Calculated properties

orthorhombic Sc$_{5}$Si$_{2}$Bi$_{2}$ in #64
functional: r2SCAN
reflectance (450 nm): 41 %
reflectance (550 nm): 43 %
reflectance (633 nm): 46 %
reflectance (650 nm): 47 %

monoclinic Ba$_{4}$PI$_{2}$Br in #10
functional: r²SCAN+rVV10
reflectance (450 nm): 13 %
reflectance (550 nm): 10 %
reflectance (633 nm): 3 %
reflectance (650 nm): 3 %